Calculated properties

C at an interstitial site near the interface between (0001)-oriented 4H-SiC and its Al₂O₃ overlayer, Al₂O₃/4H-SiC interface #2 (C-face, (0001̄)), 1.7 Å on the amorphous Al₂O₃ side, neighbours 1 Al + 2 O for q = 0 and 2 Al + 1 O for q = -4 / HSE (remark: one site in one model; the glass itself may hold the carrier; includes a wider rearrangement of the stack; involves a charge that breaks a bond of the interface's own; the defect moves or rebonds away from this site; not converged with the cell's size; this method missed its lab check; includes rebonding) / mass-weighted distortion ΔQ (-2/-4): 18.0 amu^½ Å
near-interfacial O_i defect in the a-Al₂O₃/single-layer MoS₂ heterostructure, in amorphous Al₂O₃, 5.5 Å away from interface 1, relaxed coordination 2 × Al + 1 × O in charge state +1 and 3 × Al in charge state -2 / HSE06+D3(BJ) (remark: one site in one model; not converged with the cell's size; its depth differs with its charge; this method missed its lab check; includes rebonding) / mass-weighted distortion ΔQ (0/-2): 21.2 amu^½ Å
rutile titanium dioxide, Pt at the Ti position, net spin moment: 1 μB for charge -1, 0 μB for charge -2 / HISS (remark: the spin is unsure; depends on the cell's size) / total mass-weighted distortion ΔQ (-1/-2): 0.81 amu^½ Å / largest single-atom relaxation between charge states -1 and -2: 0.07 Å
silicon-I, Ru interstitial defect, net spin moment: 1 μB for charge +1, 2 μB for charge 0 / DD-r2SCAN / total mass-weighted distortion ΔQ (+1/0): 0.64 amu^½ Å / largest single-atom relaxation between charge states +1 and 0: 0.03 Å
bixbyite indium oxide (Ia3̄), N at the O position, net spin moment: 1 μB for charge +2, 0 μB for charge +1 / r²SCAN (remark: one charge is never the lowest (negative U)) / total mass-weighted distortion ΔQ (+2/+1): 2.73 amu^½ Å / largest single-atom relaxation between charge states +2 and +1: 0.18 Å
interstitial O near the interfaces of the Hf₀.₅Zr₀.₅O₂/SiO₂/Si(001) structure, 1.5 Å into the amorphous SiO2 from interface 3, the second interface of SiO2 with Hf0.5Zr0.5O2, bonded to 1 O + 1 Si at charge 0, bonded to 2 Si at charge -2 / HSE (remark: one site in one model; one charge is only metastable; not converged with the cell's size; this method missed its lab check; includes rebonding) / mass-weighted distortion ΔQ (0/-1): 7.1 amu^½ Å
alpha-quartz SiO2 (P3221), P on Si's site next to interstitial H, net spin 0 μB at charge +2 and 1 μB at charge +1 / DD-r2SCAN (remark: it has rearranged away from the named sites; one charge is never the lowest (negative U); the pair isn't bound at some charges) / total mass-weighted distortion ΔQ (+2/+1): 7.18 amu^½ Å / largest single-atom relaxation between charge states +2 and +1: 1.04 Å
near-interface arsenic vacancy in the HfO₂/In-terminated InAs(001) stack, 5.0 Å from interface 1 toward the InAs bulk, top cation-terminated (001) InAs/HfO₂ boundary, bonds to 4 In / HSE (remark: one site in one model; this method missed its lab check; includes rebonding) / mass-weighted distortion ΔQ (+3/+1): 19.4 amu^½ Å
monoclinic gallium oxide, Co at the Ga position, Ga site in a shell of 6 O, mean radius 2.00 Å, charge states 0 and -1 with net moments of 0 μB and 1 μB respectively, the -1 state being metastable / HISS (remark: the spin is unsure; a lower electronic state was found) / total mass-weighted distortion ΔQ (0/-1): 2.04 amu^½ Å / largest single-atom relaxation between charge states 0 and -1: 0.20 Å
sapphire (alumina), In at the Al position, net spin moment: 1 μB for charge +1, 0 μB for charge 0 / r²SCAN (remark: one charge would lose its carrier to a band; depends on the cell's size) / total mass-weighted distortion ΔQ (+1/0): 0.39 amu^½ Å / largest single-atom relaxation between charge states +1 and 0: 0.03 Å
hexagonal gallium nitride, N monovacancy complexed with Al at the Ga position, net spin moment: 1 μB for charge +2, 0 μB for charge +1 / r²SCAN (remark: one charge is never the lowest (negative U); the pair isn't bound at some charges; one charge would lose its carrier to a band) / total mass-weighted distortion ΔQ (+2/+1): 3.21 amu^½ Å / largest single-atom relaxation between charge states +2 and +1: 0.20 Å
cassiterite (tin dioxide), O monovacancy, net spin moment: 0 μB for charge +2, 1 μB for charge +1 / DD-r2SCAN / total mass-weighted distortion ΔQ (+2/+1): 3.12 amu^½ Å / largest single-atom relaxation between charge states +2 and +1: 0.15 Å